DFT results

crystal	system	theory	remark	result
cleavage of the Ge–O bond of Ge(OH)3-OH by HF in the presence of H3O⁺ in water	microsolvated by 3 additional H2O, c(preassociated etchant) = 1 mol/L, associative path	ωB97M-V/SMD//B3LYP-D4	this method missed its lab check	electronic energy of the reactant complex relative to the separated reactants -45.5 kJ/mol; electronic energy of the first transition state relative to the separated reactants (Ge-F forms and H transfer) -38.0 kJ/mol; electronic energy of the first intermediate relative to the separated reactants (adduct) -55.0 kJ/mol; electronic energy of the second transition state relative to the separated reactants (H transfer) -52.0 kJ/mol; electronic energy of the second intermediate relative to the separated reactants (adduct) -75.9 kJ/mol; electronic energy of the third intermediate relative to the separated reactants (adduct) -78.6 kJ/mol
wet-etch step in which aqueous HF2⁻ breaks the Si-N bond of the SiCN cluster model Si(NH2)3-NHCH3	3 additional explicit water molecules, 1 M etchant, associative mechanism	ωB97M-V/SMD//B3LYP-D4	this method missed its lab check	electronic energy of the reactant complex relative to the separated reactants -65.8 kJ/mol; electronic energy of the first transition state relative to the separated reactants (Si-F forms) -52.6 kJ/mol; electronic energy of the intermediate relative to the separated reactants (adduct) -113.1 kJ/mol; electronic energy of the second transition state relative to the separated reactants (Si-N breaks) -81.0 kJ/mol; electronic energy of the product complex relative to the separated reactants -127.9 kJ/mol
aqueous cleavage of the Si-Si bond of Si(SiH3)(CH3)(OH)-SiH3 (a cluster model of silicon with carbon) by water	extra explicit H2O: 3, medium: pure water, mechanism: direct with no adduct	ωB97M-V/SMD//B3LYP-D4	this method missed its lab check	electronic energy of the reactant complex relative to the separated reactants -31.8 kJ/mol; electronic energy of the first transition state relative to the separated reactants (Si-O forms, Si-Si breaks and H transfer) 56.5 kJ/mol; electronic energy of the intermediate relative to the separated reactants (with the bond broken and a new group on the center) 36.5 kJ/mol; electronic energy of the second transition state relative to the separated reactants (2 H transfers) 46.4 kJ/mol; electronic energy of the product complex relative to the separated reactants -129.3 kJ/mol
the aqueous cleavage of the Si-C bond of Si(OH)3-CH2CH2SiH3 (a cluster model of SiC or SiCO) by water	3 further explicit waters, in pure water, direct path with no adduct	ωB97M-V/SMD//B3LYP-D4	this method missed its lab check	electronic energy of the reactant complex relative to the separated reactants -39.5 kJ/mol; electronic energy of the transition state relative to the separated reactants (Si-O forms, Si-C breaks and 4 H transfers) 149.6 kJ/mol; electronic energy of the product complex relative to the separated reactants -132.0 kJ/mol